DFT results

We ran r²SCAN on Li2PtGe (F-43m, no. 216) and found that its formation energy per atom is -0.66 eV/atom. When LaPd2In (P63/mmc, no. 194) is calculated with r²SCAN, the formation energy per atom is -0.85 eV/atom. When TcRuSi2 (Fm-3m, no. 225) is calculated with r²SCAN, the formation energy per atom is -0.55 eV/atom. We ran r²SCAN+rVV10 on potassium tetrabromoindate (KInBr4) (Pnna, no. 52) and found that its formation energy per atom is -1.34 eV/atom. When LiCuSb (P4/nmm, no. 129) is calculated with r²SCAN, the formation energy per atom is -0.34 eV/atom. In the lab, MoO3 (MoO3 type, Pnma) shows a formation enthalpy of -745.6 kJ/mol (298 K). When MoO3 (C2) is calculated with r²SCAN+rVV10, the formation energy per atom is -2.08 eV/atom. We ran r²SCAN on LiMgSb (P63mc, no. 186) and found that its formation energy per atom is -0.62 eV/atom. We ran r²SCAN+rVV10 on RbLiBeF4 (P63, no. 173) and found that its formation energy per atom is -3.36 eV/atom.